First-principles data

With HSE06, we obtain for GeO2 on (110)-oriented germanium (interface 2) (remark: one small model of the interface; this method missed its lab check) a hole barrier from Ge into amorphous GeO2 (VBM of Ge minus VBM of amorphous GeO2) of 3.41 eV and a ΔE_C = E_C(a-GeO2) − E_C(Ge) of 1.11 eV.
With HSE06 on r2SCAN+rVV10 geometries, we obtain for the BN(1L)/In2Te3(1L) stack (polar In2Te3, α-In2Se3 prototype) (√3×√3 on 1×1 cells, rotated by 30°, the polar layer strained to fit, the polar layer's dipole away from BN, which lies on its sixfold side) (remark: not checked against measurements) a valence band offset (BN VBM minus polar-layer VBM) of -0.843 eV, an E_VBM(BN) − E_vac(below the polar layer) of -5.790 eV, a CBM of BN relative to the CBM of the polar layer of 3.974 eV and a BN conduction band edge position versus the vacuum level outside the polar layer's bottom surface of 0.331 eV.
Calculations on an a-La2O3/a-HfO2 stack (interface 1) with HISS (remark: one small model of the interface; the same calculation in HSE06 missed its lab check) yield a valence band offset, E_V(a-La2O3) − E_V(a-HfO2) of 0.84 eV and a conduction band offset, E_C(a-HfO2) − E_C(a-La2O3) of 0.16 eV.
With HISS, we obtain for a stack of amorphous HfO2 on monolayer MoS2 (interface 2) (remark: one small model of the interface; the same calculation in HSE06 missed its lab check) a valence band offset (VBM of monolayer MoS2 less that of amorphous HfO2) of 1.33 eV and a conduction band offset (CBM of amorphous HfO2 less that of monolayer MoS2) of 2.88 eV.
With HISS, we obtain for a stack of amorphous SiO2 on amorphous InGaZnO4 (interface 1) (remark: one small model of the interface; the same calculation in HSE06 missed its lab check) a valence band offset, E_V(a-InGaZnO4) − E_V(a-SiO2) of 0.51 eV and a conduction band offset, E_C(a-SiO2) − E_C(a-InGaZnO4) of 4.48 eV.
Calculations on the ZrSe2(1L)/In2S3(1L) stack (polar In2S3, α-In2Se3 prototype) (1×1 on 1×1 cells, the polar layer strained to fit, the polar layer's dipole towards ZrSe2, which lies on its fourfold side) with optB86b-vdW (remark: not checked against measurements) yield a valence band offset (ZrSe2 VBM minus polar-layer VBM) of -0.209 eV, an E_VBM(ZrSe2) − E_vac(below the polar layer) of -7.179 eV and a ZrSe2 conduction band edge position versus the vacuum level outside the polar layer's bottom surface of -6.784 eV.
With rev-vdW-DF2 with spin-orbit coupling, we obtain for the SnS2(1L)/Ga2S3(1L) stack (polar Ga2S3, α-In2Se3 prototype) (1×1 on 1×1 cells, the polar layer strained to fit, the polar layer's dipole away from SnS2, which lies on its sixfold side) (remark: not checked against measurements) a valence band offset (SnS2 VBM minus polar-layer VBM) of 0.149 eV, an E_VBM(SnS2) − E_vac(below the polar layer) of -5.566 eV, a CBM of SnS2 relative to the CBM of the polar layer of 0.107 eV and a SnS2 conduction band edge position versus the vacuum level outside the polar layer's bottom surface of -4.063 eV.
With TASK, we obtain for a stack of HfO2/SiO2 on Si(001) (interface 2, the first interface of SiO2 with HfO2) (remark: one small model of the interface; the same calculation in HSE06 missed its lab check) a valence band offset, E_V(a-SiO2) − E_V(a-HfO2) of -0.33 eV and a conduction band offset, E_C(a-HfO2) − E_C(a-SiO2) of -2.85 eV.
Calculations on a stack of SiO2 on relaxed Si0.75Ge0.25(001) (interface 2) with r2SCAN (remark: one small model of the interface; the alloy is an ordered stand-in; the same calculation in HSE06 missed its lab check) yield a VBO (VBM of Si0.75Ge0.25 minus VBM of amorphous SiO2) of 3.42 eV and a conduction-band discontinuity ΔE_c, amorphous SiO2 minus Si0.75Ge0.25 of 2.28 eV.
With rev-vdW-DF2, we obtain for monolayer HfSe2 on a polar monolayer of CuInP2Se6 (√3×√3 on 1×1 cells, rotated by 30°, the polar layer strained to fit, the polar layer's dipole away from HfSe2, which lies on its side without the Cu) (remark: not checked against measurements) a valence band offset (HfSe2 VBM minus polar-layer VBM) of 0.290 eV, an E_VBM(HfSe2) − E_vac(below the polar layer) of -5.324 eV, a CBM of HfSe2 relative to the CBM of the polar layer of -0.137 eV and a HfSe2 conduction band edge position versus the vacuum level outside the polar layer's bottom surface of -4.833 eV.
Calculations on a single WS2 sheet placed on a single polar sheet of CuInP2Se6 (2×2 on 1×1 cells, the polar layer strained to fit, the polar layer's dipole away from WS2, which lies on its side without the Cu) with optB86b-vdW (remark: not checked against measurements) yield a valence band offset (WS2 VBM minus polar-layer VBM) of -0.136 eV, an E_VBM(WS2) − E_vac(below the polar layer) of -5.523 eV, a CBM of WS2 relative to the CBM of the polar layer of 0.724 eV and a WS2 conduction band edge position versus the vacuum level outside the polar layer's bottom surface of -3.627 eV.
Calculations on a stack of HfO2 on In-terminated InAs(001) (interface 1, the upper cation-terminated (001) face of InAs against HfO2) with HSE06 (remark: one small model of the interface; this method missed its lab check) yield a VBO (VBM of InAs minus VBM of amorphous HfO2) of 2.46 eV and a conduction-band discontinuity ΔE_c, amorphous HfO2 minus InAs of 2.85 eV.
Calculations on Si2N2O on (001)-oriented silicon (interface 1) with HISS (remark: one small model of the interface; the same calculation in HSE06 missed its lab check) yield a hole barrier from Si into amorphous Si2N2O (VBM of Si minus VBM of amorphous Si2N2O) of 1.80 eV and a ΔE_C = E_C(a-Si2N2O) − E_C(Si) of 2.68 eV.
Calculations on a stack of SiO2 on Si(111) (model 2) (interface 2) with TASK (remark: one small model of the interface; the same calculation in HSE06 missed its lab check) yield a hole barrier from Si into amorphous SiO2 (VBM of Si minus VBM of amorphous SiO2) of 3.38 eV and a ΔE_C = E_C(a-SiO2) − E_C(Si) of 4.11 eV.
Calculations on coherently strained Al0.25Ga0.75N on GaN(0001) (interface 1, the Ga face, (0001), of GaN against Al0.25Ga0.75N) with HISS (remark: the alloy is an ordered stand-in; the same calculation in HSE06 missed its lab check) yield a valence band offset (VBM of GaN less that of Al0.25Ga0.75N) of 0.24 eV.
Calculations on a stack of SiO2 on the polar faces of 4H-SiC (model 2) (interface 2, the C face, (000-1), of 4H-SiC against SiO2) with r2SCAN (remark: one small model of the interface; the same calculation in HSE06 missed its lab check) yield a valence band offset (VBM of 4H-SiC less that of amorphous SiO2) of 2.28 eV and a conduction band offset (CBM of amorphous SiO2 less that of 4H-SiC) of 1.48 eV.